At the r2SCAN+U level, the rubidium potassium chromium oxide RbK₂CrO₄ (space group #42) shows a Curie-Weiss temperature θCW of -2.9 K. According to DFT (r2SCAN), Sr3Zn9Ga2 (space group Immm) has a V/N of 20 Å³/atom. According to DFT (r2SCAN), Hf2BN (space group Cmcm) has a formation energy of -1.3 eV per atom. At the DFT (r2SCAN) level, the strontium rhodium germanide SrRh₆Ge₄ (space group #187) shows an ε2 at 0.5 eV excluding the intraband (Drude) term of 36, an ε2 at 0.75 eV excluding the intraband (Drude) term of 45, an ε2 at 1 eV excluding the intraband (Drude) term of 38, an ε2 at 1.25 eV excluding the intraband (Drude) term of 28, an ε2 at 1.5 eV excluding the intraband (Drude) term of 27 and an ε2 at 2 eV excluding the intraband (Drude) term of 23. According to DFT (r2SCAN), Zr₄GaPN₂ (space group #187) has a DOS(EF) of 0.30 per eV per atom. At the r2SCAN+U+rVV10 level, the indium tin vanadium chloride InSn₂VCl₈ (space group #2) shows a V-projected spin moment magnitude from a calculation with spin-orbit coupling of 1.75 Bohr magnetons and a net spin magnetic moment including spin–orbit interaction of 2.00 μB per formula unit. According to DFT (r2SCAN), Sr5Pt2 (space group C2/c) has a worst-axis ρ0λ of 52.7 ×10⁻¹⁶ Ω m². At the DFT (r2SCAN) level, SrEuZrTiO₆ (space group #216) shows a real part of the relative permittivity at 633 nm of 4.7 and an imaginary part of the relative permittivity at 633 nm of 0.00. According to r2SCAN shifted to the HSE06 gap, HgRu(SO₄)₂ (space group #2) has a computed offset of the absorption onset above the band gap of 0.17 eV, an optical absorption edge at 10 μm⁻¹ (direct transitions only) of 1.51 eV, an absorption coefficient at 589 nm from direct transitions of 24 per μm and an ideal solar cell efficiency for a 0.5 μm thick absorber with direct absorption only of 26.7 %. According to DFT (r2SCAN), the barium palladium silicide BaPd₃Si₂ (space group #12) has a Ba 5d partial density of states at the Fermi level per eV per Ba atom of 0.51, a Pd 4d partial density of states at the Fermi level per eV per Pd atom of 0.26 and a Si 3p partial density of states at the Fermi level per eV per Si atom of 0.45. According to DFT (r2SCAN), the uranium palladium silicide UPd₂Si₂ (space group #139) has an electric field gradient (EFG) Vzz at palladium nuclei of 0.49 ×10²¹ V/m², a Pd-site field-gradient asymmetry parameter of 0.69, an unsigned quadrupole coupling constant (QCC) of Pd of 7.75 MHz, a highest Pd NQR frequency of 2.16 MHz, an electric field gradient (EFG) Vzz at silicon nuclei of 1.13 ×10²¹ V/m² and a Si-site field-gradient asymmetry parameter of 0.27. According to DFT (r2SCAN), PdPtAgZn (space group P4mm) has a bulk elastic modulus of 162 GPa. At the DFT (r2SCAN) level, the Sc-Ni-Pt-Cu compound Sc₂NiPt₂Cu (space group #72) shows a DOS(EF) (with SOC) of 0.45 per eV per atom and a cohesive energy with SOC of 5.27 eV per atom. According to DFT (r2SCAN), the scandium bismuth sulfide Sc₄BiS₂ (space group #63) has a DOS(EF) of 0.38 per eV per atom. According to DFT (r2SCAN), the platinum tin oxide PtSnO₄ (space group #109) has a computed smallest direct gap including spin–orbit coupling (SOC) of 1.36 eV. According to DFT (r2SCAN), the Ca-La-Pt compound CaLa₂Pt (space group #63) has an ε2 at 0.5 eV excluding the intraband (Drude) term of 83, an ε2 at 0.75 eV excluding the intraband (Drude) term of 48, an ε2 at 1 eV excluding the intraband (Drude) term of 40, an ε2 at 1.25 eV excluding the intraband (Drude) term of 33, an ε2 at 1.5 eV excluding the intraband (Drude) term of 25 and an ε2 at 2 eV excluding the intraband (Drude) term of 15. According to DFT (r2SCAN), LiCeOS (space group #129) has a valence-band separation Ev1 − Ev2 within the VBM spin channel of 0.00 eV. According to r2SCAN+rVV10, the strontium calcium lanthanum telluride Sr₃CaLa₂Te₆ (space group #12) has a computed band-gap energy (incl. SOC) of 0.00 eV. According to DFT (r2SCAN), the iridium silicide Ir₃Si₄ (space group #62) has an elastic modulus c11 of 434 GPa, an elastic modulus c12 of 125 GPa, an elastic modulus c13 of 124 GPa, an elastic modulus c22 of 356 GPa, an elastic modulus c23 of 158 GPa and an elastic modulus c33 of 349 GPa. At the r2SCAN+U level, Tl2MnCr3F12 (space group R-3m) shows a total magnetic moment per atom of 0.3 μ_B/atom. According to DFT (r2SCAN), Rb₂IrTe₃O₁₂ (space group #12) has a saturation magnetic polarisation Js of 0.045 T. According to r2SCAN+U, FrMn(HSO₄)(SO₄)·2H₂O (space group #1) has a me* of 0.49 m₀. At the GW (G0W0 from r2SCAN) level, BaLa2PdO5 (space group P4/mbm) shows a computed minimum direct band gap of 4.33 eV, a QP renormalization factor Z_VBM of 0.75, a quasiparticle renormalization factor Z at the CBM of 0.76, a computed band-gap energy (incl. SOC) of 4.31 eV and a computed smallest direct gap including spin–orbit coupling (SOC) of 4.31 eV. At the hybrid DFT (HSE06) level, the cesium silver bromide CsAgBr₂ (space group #129) shows a computed VBM–CBM gap of 3.1 eV. According to r2SCAN+rVV10, C₁₁H₂₀Cl₂GeN₂ (space group #9) has an electric field gradient (EFG) Vzz at germanium nuclei of -18.8 ×10²¹ V/m², a Ge-site field-gradient asymmetry parameter of 0.26, an unsigned quadrupole coupling constant (QCC) of Ge of 89.2 MHz and a highest Ge NQR frequency of 14.8 MHz. At the DFT (r2SCAN) level, Mg14GaAl (space group Amm2) shows an average net Bader charge per Ga atom of -2.90 e and an average net Bader charge per Al atom of -3.08 e. At the DFT (r2SCAN) level, the cesium sodium silicide CsNa₂Si₁₇ (space group #227) shows a bulk elastic modulus of 81 GPa. According to DFT (r2SCAN), the Rh-Pd-Zn-Sn compound RhPdZnSn (space group #216) has an average Bader volume of Rh of 17.7 Å^3, an average Bader volume of Pd of 16.9 Å^3, an average Bader volume of Zn of 11.5 Å^3 and an average Bader volume of Sn of 15.7 Å^3. According to DFT (r2SCAN), the Ti-Co-Al compound TiCoAl (space group #194) has a formation energy of -0.5 eV per atom. At the DFT (r2SCAN) level, the cesium actinium palladium oxide CsAcPdO₃ (space group #12) shows a hole effective mass along b of 1.3 m₀ and a hole mass parallel to the c-axis of 4.6 m₀. At the r2SCAN+rVV10 level, the lithium copper iodide Li₄CuI₅ (space group #160) shows a convex hull distance ΔE_hull of 17 meV/atom, a cohesive energy (E_coh) of 2.90 eV per atom, a crystal density of 3.94 g/cm³ and a ΔEf with SOC of -1.099 eV per atom. At the DFT (r2SCAN) level, the Mn-Co-In compound MnCo₄In (space group #216) shows a ħω_p of 5.90 eV, an rms electron group velocity at EF of 4.42 ×10⁵ m/s, a bulk resistivity × electron mean free path of 8.13 ×10⁻¹⁶ Ω m² and a transport spin polarisation of 54 %.